crystal; symmetry; theory; remark; highest optical phonon frequency at Γ [1/cm]
CaMgSb₂; I4/mmm; SG4; without LO-TO splitting; 281